Computed values

formula & space group & case & method & result \\
\hline
CeNiB4 & I4/mmm & (111) surface & RPBE & H adsorption energy (RPBE) -0.53 eV \\
Sc-Ni-In compound Sc3Ni2In3 & P-62m & - & RPBE & H adsorption energy (RPBE) -0.756 eV; ΔE_ads(CO) at the RPBE level -1.55 eV; RPBE adsorption energy of H relative to that of CO 0.79 eV \\
Ca-Mg-Pd compound CaMg8Pd4 & I4/mmm & (100) surface plane & RPBE & H adsorption energy (RPBE) -0.40 eV \\
ZnHgSeS & R3m & (11-20) surface plane & RPBE & H adsorption energy (RPBE) 0.61 eV \\